DFT results

According to r²SCAN+rVV10, Si$_4$Ti$_3$V (space group Pmmm) has a heat of formation of -0.49 eV atom⁻¹.
According to DFT (PBE), wurtzite cadmium selenide (+1% [0001] uniaxial strain) has a lowest optical-branch frequency at the BZ center (negative for an imaginary mode) of 34.66 cm-1.
According to rev-vdW-DF2, TiReTe4 (space group P-6m2) (at 4 GPa) has a D(E) averaged from about 0.2 eV below to about 0.2 eV above E$_F$ of 0.796 states/eV per atom.
According to DFT (PBE), MoO$_8$Sr$_2$W (space group I$\bar{4}$) has a calculated band gap E$_g$ of 3.91 eV.
According to PET-MAD-S 1.6 (machine-learned potential), AgBiClP (space group Pmn2$_1$) (remark: doubtful: it relaxed to a cell whose proportions differ from the given one's by over 8%) has a bulk elastic modulus of 27 GPa.
According to DFT-LDA, ordered In$_{0.5}$Ga$_{0.5}$N (space group P3m1) (+0.75% isotropic strain within the (0001) plane) has a ΔE vs. the undeformed cell of 1.321 meV/atom and an average in-plane normal stress (+ tensile, − compressive) of 2.327 GPa.
At the r²SCAN+D3(BJ)-ATM level, Al$_2$As$_3$Ga$_2$P (space group P$\bar{4}$m2) ((001) plane strained biaxially by +1%, remaining dimensions unchanged) shows a direction-averaged hole mass m$_h$ (harmonic mean) of 0.215 m₀.
At the DFT (PBE) level, 3C-silicon carbide (-3% isotropic strain within the (001) plane) shows a calculated density of 3.305 g/cc, a ⟨d$_{NN}$⟩ of 1.871 Å, a shortest C–neighbor distance in the first coordination shell of 1.871 Å, a maximum first-shell C–neighbour separation r$_{max}$ of 1.871 Å and a strain perpendicular to the (001) plane of 1.930 %. When unstrained SiC (β, F-43m) is measured, the density is 3.17 g/cm³ (whiskers).
At the WC level, C$_5$Ta$_8$ (space group R$\bar{3}$m) shows a D(E) averaged from about 0.4 eV below to about 0.4 eV above E$_F$ of 0.426 states/eV per atom.
At the DFT (PBE) level, Nb2O5 (space group I4/mmm) shows a calculated band gap E$_g$ of 1.02 eV. In experiments on Nb2O5 (phase not stated), the band gap is 3.4 eV (approximate).
At the DFT (PBEsol) level, CoNiRu$_2$ (space group Cm) shows a heat of formation of 0.13 eV atom⁻¹.
At the PBE+D3(BJ) level, C$_5$Si (space group P3m1) (+1.5% isotropic strain within the (0001) plane) shows a direction-averaged hole mass m$_h$ (harmonic mean) of 0.523 m₀.
At the PET-MAD-S 1.6 (machine-learned potential) level, HgZnSe2 (space group P3m1) (P3m1 order with 38% unlike pairs) shows an atomic volume of 26.1 Å^3/atom.
At the HSE06@PBE level, InAsO4 (space group P3121) (+1.6% biaxial strain in the (0001) plane) shows a calculated band gap E$_g$ of 4.21 eV.
At the PBE+D3(BJ) level, S$_8$Se$_2$Sn$_4$Zr (space group P3m1) shows a direction-averaged hole mass m$_h$ (harmonic mean) of 0.580 m₀.
At the GW (G₀W₀@LDA) level, tetragonal perovskite potassium niobate ((001) plane strained biaxially by -2.4%, remaining dimensions unchanged) shows a calculated lowest direct band-gap energy E$_{dir}$ of 4.129 eV.
At the PET-OMat-S (machine-learned potential) level, rubidium telluride (Rb$_2$Te) (space group P6$_3$/mmc) shows an atomic volume of 44.3 Å^3/atom.
At the HSE06@PBE level, lanthanum chloride (LaCl$_3$) (space group P6$_3$/m) (in the LaBr$_3$ lattice) shows a calculated band gap E$_g$ of 6.03 eV. Experimentally, LaCl3 (hexagonal, P63/m) has a band gap of 7.0 eV (single crystal, Ce-doped).
According to DFT (PBEsol), Al$_2$BaO$_6$Zr (space group P4/mmm) has a heat of formation of -2.98 eV atom⁻¹.
At the DFT (r2SCAN) level, O$_6$SnSrZr$_2$ (space group Cmmm) shows a calculated density of 5.774 g/cc, a ⟨d$_{NN}$⟩ of 2.197 Å, a unit-cell parameter a of 8.097 Å, a length of lattice vector b of 8.217 Å, a lattice parameter c of 4.191 Å and a Sn-site bond length averaged over the 12 nearest neighbours of 2.934 Å.
According to DFT (PBE), a sheet of GeSSe (+3% biaxial strain in its plane) has a ⟨d$_{NN}$⟩ of 2.529 Å, a thickness between the outermost atoms of 2.855 Å, a shortest Ge–neighbor distance in the first coordination shell of 2.502 Å and a maximum first-shell Ge–neighbour separation r$_{max}$ of 2.582 Å.
At the DFT (PBE) level, NbScTi$_6$ (space group P$\bar{6}$m2) shows an atomic volume of 18.2 Å^3/atom.
According to DFT (r2SCAN), CdS (space group P63mc) has a conduction-band effective mass of 0.14 m₀. Experimentally, CdS (phase not stated) has an electron mass of 0.2 m_e (isotropic).
According to revPBE+U, CdMnTe$_2$ (space group P3m1) (under an applied pressure of 1.5 GPa) has an atomic volume of 34.8 Å^3/atom.